First-principles data

Within PBE, MoHf (Pm3̄m, no. 221) is found to have a bulk modulus of 161 GPa.
Within r²SCAN, RuVP (Pnma, no. 62) (non-spin-polarized) is found to have a bulk modulus of 256 GPa.
IrLiB (Fddd, no. 70) was studied in PBE, where its bulk modulus equals 164 GPa.
PtTi2O6 (P-31m) was studied in r2SCAN+rVV10, where its bulk modulus equals 70 GPa.
Within r²SCAN, KBaW2O6 (P4/mmm) is found to have a bulk modulus of 211 GPa.
SeO2 (P42/mbc) was studied in r2SCAN+rVV10, where its bulk modulus equals 31 GPa.
NiFe₂N (C222₁, no. 20) was studied in r²SCAN, where its bulk modulus equals 180 GPa.
Li2Ba2OTe2 (I4/mmm) was studied in r2SCAN+rVV10, where its bulk modulus equals 34 GPa.
RuCoTiGe (F4̄3m, no. 216) was studied in r²SCAN, where its bulk modulus equals 214 GPa.
Hf5C4S (P63/mmc) was studied in PBE, where its bulk modulus equals 203 GPa.
Pd₂Sb (Pnma, no. 62) was studied in r²SCAN, where its bulk modulus equals 131 GPa.
Within r2SCAN+rVV10, BaSe₃ (P4̄2₁m, no. 113) is found to have a bulk modulus of 37 GPa.
Within r2SCAN+rVV10, InBaTl₃Te₃ (Fmm2, no. 42) is found to have a bulk modulus of 22 GPa.
Ni₃YB (Pm3̄m, no. 221) was studied in r²SCAN, where its bulk modulus equals 161 GPa.
Within PBE, V₅SnC₃H (Pmn2₁, no. 31) is found to have a bulk modulus of 200 GPa.
NbTaRb₂O₆ (Pmm2, no. 25) was studied in r²SCAN, where its bulk modulus equals 64 GPa.
ZrNiLi₂O₄ (I4̄m2, no. 119) was studied in r²SCAN, where its bulk modulus equals 141 GPa.
Bi₂Th (P4/nmm, no. 129) was studied in r2SCAN+rVV10, where its bulk modulus equals 72 GPa.
Within r²SCAN, NaOH (P2₁/c, no. 14) is found to have a bulk modulus of 34 GPa.
Within r²SCAN, VMgNaO₄ (Pc, no. 7) is found to have a bulk modulus of 36 GPa.
Within PBE, Mo₂BC (Cmcm, no. 63) is found to have a bulk modulus of 318 GPa.
YKrCl₃ (Pm3̄m, no. 221) was studied in r2SCAN+rVV10, where its bulk modulus equals 43 GPa.
Al₂Ni₃Co (P3̄m1, no. 164) was studied in r²SCAN, where its bulk modulus equals 182 GPa.
Within r²SCAN, AuAg (R3̄m, no. 166) is found to have a bulk modulus of 129 GPa.